Computed values

Q: What does optPBE-vdW give for Sr2Rh intermetallic [Fm-3m, cubic]?
A: The lowest optical phonon at the zone centre (negative if imaginary) is 101.9 cm⁻¹.

Q: What does DFT (PBEsol) give for Mg6SO3Se2 [P1, triclinic] (at a pressure of 3 GPa)?
A: The lowest optical phonon at the zone centre (negative if imaginary) is 55.97 cm⁻¹, the mean electronic relative permittivity is 4.796 and the long-wavelength refractive index (mean over directions) is 2.190.

Q: What does HSE06 hybrid DFT give for strontium lanthanum oxide (SrLaO4) [Cm, monoclinic] (+2.25% biaxial (100) strain at constant perpendicular cell length)?
A: The lowest optical phonon at the zone centre (negative if imaginary) is -177.4 cm⁻¹.

Q: What does r2SCAN meta-GGA give for Ir6Zn3ZrAl2 intermetallic [Immm, orthorhombic] (-0.75% biaxial strain parallel to (100))?
A: The lowest optical phonon at the zone centre (negative if imaginary) is 85.42 cm⁻¹.

Q: What does PET-OMat-S (machine-learned potential) give for Hg2Zn6S5Se3 [P3m1]?
A: The lowest optical phonon at the zone centre (negative if imaginary) is 18.89 cm⁻¹.

Q: What does PET-OMAD-S (machine-learned potential) give for SnPbGe3Si3 [Pm, monoclinic] (-2% biaxial strain parallel to (001))?
A: The lowest optical phonon at the zone centre (negative if imaginary) is 35.40 cm⁻¹.

Task: estimate the HSE12 result for La3AuCu2 [P4/mmm].
Answer: lowest optical phonon at the zone centre (negative if imaginary) 42.53 cm⁻¹

Q: What does r2SCAN meta-GGA give for Ti3Ag intermetallic [P4/mmm, tetragonal]?
A: The lowest optical phonon at the zone centre (negative if imaginary) is 110.9 cm⁻¹.

Task: estimate the AM05 result for Cr2Pt intermetallic [Fd-3m, cubic].
Answer: lowest optical phonon at the zone centre (negative if imaginary) 115.1 cm⁻¹

Task: estimate the HISS result for Zr2MoPd intermetallic [P4/mmm, tetragonal] (lattice fixed to that of Ti2MoPd).
Answer: lowest optical phonon at the zone centre (negative if imaginary) 104.9 cm⁻¹

Q: What does PBEsol+D3 give for K2AuH5 [I4mm]?
A: The lowest optical phonon at the zone centre (negative if imaginary) is 90.63 cm⁻¹.

Task: estimate the DFT (PBEsol) result for HfZrRh6 intermetallic [P4/mmm, tetragonal].
Answer: lowest optical phonon at the zone centre (negative if imaginary) 109.2 cm⁻¹, resistivity from phonons at 300 K (in the basal plane) 11.72 μΩ cm, resistivity from phonons at 300 K (along c) 11.48 μΩ cm, electron-phonon coupling constant λ 0.346 and electrons' mean free path at 300 K 8.142 nm

Task: estimate the HSE06 hybrid DFT result for PdNiIn2 intermetallic [Fm-3m, cubic].
Answer: lowest optical phonon at the zone centre (negative if imaginary) 99.93 cm⁻¹

Task: estimate the DFT (PBEsol) result for Ga3SbNAs3 [Pmm2, orthorhombic].
Answer: lowest optical phonon at the zone centre (negative if imaginary) -37.17 cm⁻¹

Q: What does PET-OMat-S (machine-learned potential) give for AgMg2BO4 [I-42m]?
A: The lowest optical phonon at the zone centre (negative if imaginary) is 93.96 cm⁻¹.

Q: What does DFT (PBEsol) give for In4GaP3Sb2 [R3m, rhombohedral] (+1.6% biaxial (11-20) strain at constant perpendicular cell length)?
A: The lowest optical phonon at the zone centre (negative if imaginary) is 27.64 cm⁻¹.